DFT results

At the r2SCAN molecular dynamics level, the recoil ejection of Mg from the surface of bare (100)-oriented MgO surface (25° off-normal (outward) kick at a random open azimuth to the Mg with 5 Mg-O bonds to the surface, height 0.04 Å below the highest atom, 16.2 eV, one trajectory, 1.41 nm² cell, 0 K) shows a force pulling the Mg back (at 49.93 fs) of 2.03 eV/Å, a force pulling the Mg back (at 64.07 fs) of 1.35 eV/Å, a force pulling the Mg back (at 80.22 fs) of 0.83 eV/Å and a force pulling the Mg back (at 102.54 fs) of 0.19 eV/Å.